According to r2SCAN meta-GGA, rhombohedral samarium neptunium oxide (SmNpO4) (R-3m, #166) (remark: 4f moments left out) has a net moment of 0.33 μB per atom.
At the r2SCAN meta-GGA level, rock-salt lanthanum monobismuthide shows a density of 7.80 g/cm³, an energy above competing phases of -276 meV/atom and a states at Fermi level of 0.07 per eV per atom.
According to r2SCAN meta-GGA, cubic ordered V3Sn0.5Si0.5 (Pm-3, #200) has a bulk modulus of 186 GPa.
According to HSE06 hybrid DFT, monoclinic Al2Ge2O7 (C2/c, #15) has a calculated band gap of 5.62 eV.
At the diffusion Monte Carlo on cohesion (with LDA's fixed nodes) level, monoclinic SiTeS (C2/m, #12) shows a cohesive energy by diffusion Monte Carlo of 3.74 eV per atom.
At the r2SCAN meta-GGA level, a (1 0 0)-oriented surface of monoclinic ordered Ta0.5Nb0.5O2 (C2/m, #12) shows a surface energy of 1.24 J/m².
At the r2SCAN meta-GGA level, monoclinic pentavanadium octasulfide (C2/m, #12) shows a shear modulus of 51 GPa and a Young's modulus of 124 GPa.
At the rev-vdW-DF2 level, telluronevskite (Bi3TeSe2) (P-3m1) shows an energy of formation of -0.25 eV per atom.